Ce-alloyed polar Pca2₁ Hf0.5Zr0.5O2 with Ce on 6.25% of cation sites, (111) film at +2% biaxial strain, one quasi-random Hf15Zr15Ce2O64 cell, uniform polarization reversal through the tetragonal structure; r2SCAN+rVV10 (remark: the tetragonal structure is distorted); mean distance moved by the anions relative to the cations 0.512 Å; effective charge per anion over the polarization reversal path -1.94 e
polar o-ZrO2 with 3.12% of the cations replaced by Mg and 1.56% of the O sites left vacant as compensation, (001) film at -3% biaxial strain, one quasi-random Zr31MgO63 cell, uniform polarization reversal with oxygen crossing the cation planes, through Pbcm; r2SCAN+rVV10; mean distance moved by the anions relative to the cations 0.682 Å; effective charge per anion over the polarization reversal path -1.91 e
orthorhombic Pca2₁ HfO2, (101) film at -3% biaxial strain, uniform polarization reversal with oxygen crossing the cation planes, through Pbcm; r2SCAN+rVV10; mean distance moved by the anions relative to the cations 0.652 Å; effective charge per anion over the polarization reversal path -2.03 e
polar o-Hf0.5Zr0.5O2 with 3.12% of the cations replaced by Ca and 1.56% of the O sites left vacant as compensation, (001) film at 0% biaxial strain, one quasi-random Zr16Hf15CaO63 cell, uniform polarization reversal with the polar and spacer layers swapping roles; r2SCAN+rVV10; mean distance moved by the anions relative to the cations 0.539 Å; effective charge per anion over the polarization reversal path -1.97 e
Ca-Hf co-doped wurtzite GaN with 8.33% Ca and 8.33% Hf on the cation sites, stress-free, one quasi-random Ga40Ca4Hf4N48 cell, uniform polarization reversal through the layered hexagonal structure; r2SCAN+rVV10; mean distance moved by the anions relative to the cations 1.236 Å; effective charge per anion over the polarization reversal path -3.00 e
polar o-Hf0.5Zr0.5O2 with 3.12% of the cations replaced by Mg and 1.56% of the O sites left vacant as compensation, (001) film at -3% biaxial strain, one quasi-random Zr16Hf15MgO63 cell, uniform polarization reversal with the polar and spacer layers swapping roles; r2SCAN+rVV10; mean distance moved by the anions relative to the cations 0.588 Å; effective charge per anion over the polarization reversal path -2.07 e
Zn-Ta co-doped wurtzite AlN with 4.17% Zn and 2.08% Ta on the cation sites, stress-free, one quasi-random Al45Zn2TaN48 cell, uniform polarization reversal through the layered hexagonal structure; r2SCAN+rVV10; mean distance moved by the anions relative to the cations 1.178 Å; effective charge per anion over the polarization reversal path -2.97 e
Zr-doped polar orthorhombic (Pca2_1) HfO2 with Zr on 75% of cation sites, the dopants filling adjacent cation planes normal to the polar phase's c axis in turn, stress-free, Zr24Hf8O64 cell, uniform polarization reversal through the tetragonal structure; r2SCAN+rVV10; mean distance moved by the anions relative to the cations 0.575 Å; effective charge per anion over the polarization reversal path -1.96 e
orthorhombic Pca2₁ ZrO2, (111) film at 0% biaxial strain, uniform polarization reversal with oxygen crossing the cation planes, through Pbcm; r2SCAN+rVV10; mean distance moved by the anions relative to the cations 0.694 Å; effective charge per anion over the polarization reversal path -2.02 e
Zn-Zr co-doped wurtzite GaN with 12.5% Zn and 12.5% Zr on the cation sites, stress-free, one quasi-random Ga36Zn6Zr6N48 cell, uniform polarization reversal through the layered hexagonal structure; r2SCAN+rVV10; mean distance moved by the anions relative to the cations 1.225 Å; effective charge per anion over the polarization reversal path -2.99 e
Sn-alloyed polar Pca2₁ HfO2 with Sn on 25% of cation sites, stress-free, one quasi-random Hf24Sn8O64 cell, uniform polarization reversal with the polar and spacer layers swapping roles; r2SCAN+rVV10; mean distance moved by the anions relative to the cations 0.462 Å; effective charge per anion over the polarization reversal path -1.88 e
polar o-Hf0.5Zr0.5O2 with 6.25% of the cations replaced by Ga and 1.56% of the O sites left vacant as compensation, (001) film at +2% biaxial strain, one quasi-random Hf15Zr15Ga2O63 cell, uniform polarization reversal through the tetragonal structure; r2SCAN+rVV10 (remark: the tetragonal structure is distorted); mean distance moved by the anions relative to the cations 0.425 Å; effective charge per anion over the polarization reversal path -1.87 e
wurtzite AlN with Mg on 16.7% of the cation sites and Ta on 8.33% of the cation sites, stress-free, one quasi-random Al36Mg8Ta4N48 cell, uniform polarization reversal through the layered hexagonal structure; r2SCAN+rVV10; mean distance moved by the anions relative to the cations 1.160 Å; effective charge per anion over the polarization reversal path -3.01 e
Zr-doped wurtzite Al0.75Sc0.25N with Zr on 12.5% of cation sites and charge-compensating vacancies on 4.17% of cation sites, stress-free, one quasi-random Al28Sc12Zr6N48 cell, uniform polarization reversal through the layered hexagonal structure; r2SCAN+rVV10; mean distance moved by the anions relative to the cations 0.868 Å; effective charge per anion over the polarization reversal path -3.04 e
HfO2:(Nb,N) in the polar Pca2₁ phase, 3.12% cation-site Nb and 1.56% anion-site N, stress-free, one quasi-random Hf31NbO63N cell, uniform polarization reversal with oxygen crossing the cation planes, through Pbcm; r2SCAN+rVV10; mean distance moved by the anions relative to the cations 0.685 Å; effective charge per anion over the polarization reversal path -2.04 e
polar orthorhombic (Pca21) Hf0.5Zr0.5O2 with Sc on 6.25% of the cation sites and compensating vacancies on 1.56% of the O sites, (111) film at +3% biaxial strain, one quasi-random Hf15Zr15Sc2O63 cell, uniform polarization reversal through the tetragonal structure; r2SCAN+rVV10; mean distance moved by the anions relative to the cations 0.450 Å; effective charge per anion over the polarization reversal path -1.94 e